First-principles data

CO2* dissociation to CO* + O* on the Ni/Si termination of NiSi(111), CO-precovered at 8.6 nm⁻² (1.16 nm² cell) was studied in RPBE//rev-vdW-DF2 (remark: the layer rearranges into a higher form than its reference, and a lower one may exist; the surface itself rearranges), where its reverse barrier height, Eb,rev, from products at infinite separation on the surface equals 0.76 eV. InAlP2 (space group P-4m2) in which Mg replaces 6.25% of the In atoms (6.8×10²⁰ cm⁻³) (ordered alloy, periodic array of neutral dopants, at the undoped r2SCAN lattice, no spin-orbit coupling) was studied in DFT (r2SCAN) (remark: the same calculation in HSE06 missed its lab check), where its hole optical effective mass along c from the rigid bands of the pristine host at equal carrier density equals 0.747 m_e and its m*_opt ⊥ c (rigid-band model of the undoped host at the same hole density) equals 0.625 m_e. Within r²SCAN+rVV10, the etch step *OH + *OH → *O + H2O(g) (H2O forming from OH and a neighbouring OH; once the site has reacted with 2 HF) on clean m-WO3(001) (1.08 nm² cell) (remark: not checked against measurements; a better way to the gas may need less) is found to have an energy to desorb the gaseous product of 2.24 eV. A copper substitutional in Ge (at the measured lattice, charge 0, spin 1/2, about Cs symmetry, nucleus: Cu with 4 Ge at 2.30 to 2.38 Å, part of the defect and with the most spin) was studied in r²SCAN on HSE06 geometries (remark: probably depends on the cell's size; sensitive to the k-mesh), where its atomic spin population (Voronoi partitioning) equals 0.132 electrons. A surface Zn atom (bonded to O and 2 F, and to 2 F of the adsorbate; 2.7 Å below the adsorbate-free surface's top heavy atom) beside reacted NF3 (split into NO (with O from the slab, with no bond to the surface) and 3 × F (on Zn)) on wurtzite ZnO(10-10) fluorinated to 11.9 F/nm² (coverage 0.75 per nm²) was studied in r²SCAN ΔSCF on r²SCAN+rVV10 geometries (remark: its lab check passed, but had no case like this; the surface is metastable, as it has a lower form; other products may be lower), where its Zn 2p3/2 chemical shift referenced to the substrate's own Zn 2p3/2 line equals 0.86 eV, its initial-state part of BE(Zn 2p3/2) − BE(substrate Zn 2p3/2) equals 0.09 eV and its final-state relaxation term in BE(Zn 2p3/2) − BE(substrate Zn 2p3/2) equals 0.77 eV. Within BEEF-vdW on rescaled rev-vdW-DF2 geometries, Ir in place of one Ti atom 1.1 Å below the Si/Ti-terminated Ti5Si3(0001) surface (remark: the same calculation in rev-vdW-DF2 missed its lab check on pure metals) is found to have a substitution energy of Ir for Ti relative to bulk Ir and bulk Ti of -0.39 eV and a segregation energy ΔE_seg referenced to a like site 3.8 Å beneath the surface (negative values favour this site) of -0.15 eV. The band of the Hf-N stretch of N bonded to two C and Hf (mixed with the rock of CH3 bonded to C; rock of CH3 bonded to N; the higher in wavenumber of 2 such; 2 modes per cell) at the reacting site after the step N-H* + Hf(NEtMe)4 → N-Hf(NEtMe)3* + HNEtMe on (101)-oriented alpha-cristobalite SiO2 with 4.9 surface NH2 sites per nm² (1.6 nm² cell) was studied in DFT (PBEsol) (remark: such values missed their lab check in r2SCAN+rVV10; one of several forms of this termination; the product may have lower forms), where its harmonic vibrational frequency (intensity-weighted average) equals 552 1/cm. Within DFT (PBEsol), a single Re adatom on graphene (remark: the same calculation in r2SCAN+rVV10 missed its lab check on metal adatoms; functionals disagree on its spin) is found to have an adatom binding energy relative to the free atom (negative = bound) of -0.761 eV. Nb_Al at the 1/2⟨110⟩ edge dislocation in Al [Fm-3m] (Burgers vector 1/2⟨110⟩, line along ⟨112⟩, glide plane (111), one defect per 9.8 Å of line) was studied in DFT (PBEsol) (remark: the same calculation in r2SCAN missed its lab check; only the best place tried, as it's hardly bound or is repelled), where its binding energy to the dislocation (positive = attractive) equals -0.04 eV. An O atom (neighbours Ga at 1.84 Å (which has 4 O), Ga at 1.89 Å (5 O), Ga at 2.22 Å (5 O); 3.43 Å from the defect) at an O vacancy (charge 0; the missing O was bonded to 3 Ga; nearest metals Ga at 1.5 Å, Ga at 1.6 Å, Ga at 2.6 Å, Ga at 3.5 Å and Zn at 3.5 Å) in a-InGaZnO (In:Ga:Zn = 1:4:1) (1 eV broadening, energy scale calibrated to ZnO's measured peak) was studied in r²SCAN with half a core hole (remark: such values missed their lab check; a learned potential made the glass), where its O K-edge XANES onset energy at σ = 0.25 Mb equals 532.13 eV, its E_centroid (O K-edge XAS, 528–548 eV) equals 539.00 eV, its O K-edge NEXAFS peak position (1st of 3) equals 534.1 eV, its absorption peak position E_peak at the O K edge (peak 2 of 3) equals 538.5 eV and its O K-edge XAS peak energy E_peak (3rd of 3) equals 545.7 eV. Within HSE06 on r²SCAN geometries, an In atom (bonded to 6 O; 2.94 Å from the defect) at an O vacancy (charge 0; the missing O was bonded to 1 In and 2 Ga; nearest metals Ga at 1.5 Å, Ga at 1.8 Å, In at 2.9 Å, In at 2.9 Å and Zn at 3.2 Å) in a-InGaZnO (In:Ga:Zn = 1:2:1) (remark: such values missed their lab check, which had only other elements; a learned potential made the glass) is found to have a QCC C_Q for In-115 of 214 MHz. An N atom (in C4H12HfN2; bonded to 2 C and Hf, and to Ti of the surface) of the adsorbed product of the step Hf(NMe2)3* → Hf(NMe2)2* + NMe2* (earlier: Hf(NMe2)4 dissociates at its bond to NMe2) on bare TiN(100) (coverage 0.86 per nm²) was studied in RPBE ΔSCF on r²SCAN+rVV10 geometries (remark: its lab check passed, but had no case like this; the program warned about the relaxation's electronic state; the product may have lower forms), where its N 1s binding energy (referenced to the Fermi level, calibrated to one measured line) equals 398.90 eV and its N 1s chemical shift referenced to the substrate's own N 1s line equals 1.68 eV. Within HSE06 ΔSCF on r²SCAN+rVV10 geometries, a surface Hf atom (bonded to 6 O, and to C of the adsorbate; 1.3 Å below the adsorbate-free surface's top heavy atom; one of 3 alike) beside intact adsorbed MgCp2 on clean m-HfO2(-111) (coverage 0.76 per nm²) (remark: its lab check passed, but had no case like this; partly dissociated, with a bond stretched by over 18%; its calibration, in a metal, may not carry over; less sure for a transition metal in a compound) is found to have a Hf 4f7/2 core-level binding energy (CLBE, from the surface's pre-adsorption vacuum level, aligned to one measured peak) of 21.64 eV. Within ωB97M-V//ωB97X-D3(BJ), the gas-phase dissociation CoEt(CO)4⁻ (rearranged) → Co(CO)4 + C2H5⁻ (remark: not checked against measurements; the double hybrid and the other functionals disagree) is found to have a fragmentation energy at 0 K of 2.72 eV. A Cl atom (in Cl3Hf; bonded to Hf; one of 2 alike) of reacted HfCl4 (split into Cl3Hf (on O and W) and Cl (on W)) on W(110) with one threefold-site O atom per two top-layer W atoms (2×1 periodicity) (coverage 0.88 per nm²) was studied in r²SCAN ΔSCF on r²SCAN+rVV10 geometries (remark: its lab check passed, but had no case like this; other products may be lower), where its Cl 2p3/2 binding energy (referenced to the Fermi level, calibrated to one measured line) equals 198.65 eV. Within ωB97X-D3(BJ), an intermediate in the gas-phase ligand-exchange reaction HfF4 + In(CH3)3 → Hf(CH3)F3 + In(CH3)2F (singlet, with both the old and the new bonds) is found to have a hafnium–fluorine distance for the bond that the reaction cleaves of 2.01 angstrom, a Mayer bond order of the reaction's scissile Hf–F bond of 0.70, an indium–carbon distance for the bond that the reaction cleaves of 2.28 angstrom, a Mayer bond order of the reaction's scissile In–C bond of 0.65, a r_Hf–C (bond formed during the reaction) of 2.52 angstrom and a Mayer bond order for the hafnium–carbon bond established in the course of the reaction of 0.43.